DFT results

HSE06 run on BeCd4S5 [I-4], +2.25% biaxial strain in the (001) plane, other dimensions held finished: computed band gap = 2.44 eV
HSE06 run on SnCr4 [No. 87] finished: computed band gap = 0.00 eV
HSE06 run on TaNb6WC4 [P3m1], at 8 GPa finished: computed band gap = 0.00 eV
r2SCAN run on NiFe2Mn [No. 123], +1.6% biaxial strain parallel to (001) finished: computed band gap = 0.00 eV
HSE06 run on VSeTe [No. 156] finished: computed band gap = 0.00 eV
LDA run on ordered Sn0.125Si0.875 [No. 121], fixed GeSi7 cell finished: computed band gap = 0.21 eV
r2SCAN run on ordered In0.625Ga0.375As0.625Sb0.375 [No. 160], -1.2% biaxial strain parallel to (0001) finished: computed band gap = 0.00 eV
HSE06 run on Hf4VC2N3 [I4mm] finished: computed band gap = 0.00 eV